Be2(BO3)F in R-3c, (0001) surface, ending in half a plane of F over Be, from the bulk band edges; HSE06; ionization energy: 11.18 eV
(010)-oriented Ni2 O7 V2 surface in C2/m, Ni termination above 2 O, from the bulk band edges; r²SCAN+U; ionization energy: 7.21 eV
(010)-oriented ordered Mg0.75Zn0.25O surface in Cm, Mg3ZnO4 termination above Mg3ZnO4, from the bulk band edges; HSE06; ionization energy: 6.66 eV
(33-1)-oriented S2 Te1 Zn3 surface in Cc, Zn2TeS2 termination above Zn, from the bulk band edges; HSE06; ionization energy: 6.10 eV
(101)-oriented In2 Sb4 Sn1 Zn1 surface in I-42m, a half-occupied layer of Zn termination above Sb, from the bulk band edges; r²SCAN+rVV10; ionization energy: 4.57 eV
(001)-oriented Cu1 La2 S4 surface in P2_1/c, S termination above S and La, from the bulk band edges; HSE06; ionization energy: 5.50 eV
(310)-oriented Mn1 O8 Pd2 Zn2 surface in C2/m, O termination above O, from the bulk band edges; HSE06; ionization energy: 8.64 eV
Ba3Zn6Si4TeO20 in C2/m, (110) surface, ending in O (out of ZnO) over Te, O, ZnO and O, from the bulk band edges; r²SCAN; ionization energy: 6.06 eV
KLi3GeO4 in P-1, (111) surface, ending in 2 Li over Li, from the bulk band edges; HSE06; ionization energy: 5.59 eV
(02-21)-oriented Ba3 Ir1 O6 Sr1 surface in R-3c, O (out of BaSrO2) termination above Ba, Ir, Ba, O, O, BaSrO2 and O, from the bulk band edges; HSE06; ionization energy: 3.00 eV
SrGe(PO4)2 in C2/m, (001) surface, ending in half a plane of Sr over O, from the bulk band edges; HSE06; ionization energy: 5.30 eV
(11-20)-oriented Au1 Cu1 Ga2 O4 surface in P-6m2, Au1 Cu1 Ga2 O4 termination above Au1 Cu1 Ga2 O4, from the bulk band edges; r²SCAN; ionization energy: 4.76 eV